Simulation summary

Li on Zr's site in amorphous ZrB2 (mean over sites) was studied in PBEsol on r2SCAN geometries (remark: not checked against measurements; a learned potential made the glass; sites were chosen for an easy hop of the host's atom), where its binding energy to a neighboring Zr vacancy (positive = attractive) equals 0.09 eV, its energy barrier for hopping into an adjacent Zr vacancy equals 0.32 eV and its difference in vacancy-mediated diffusion activation energy from Zr self-diffusion, taken as barrier difference less vacancy binding energy equals -1.17 eV. Within PBEsol on r2SCAN geometries, Sn on Zr's site in amorphous ZrB2 (mean over sites) (remark: not checked against measurements; a learned potential made the glass; some hops differ from the host atom's; sites were chosen for an easy hop of the host's atom) is found to have a binding energy to a neighboring Zr vacancy (positive = attractive) of 0.29 eV.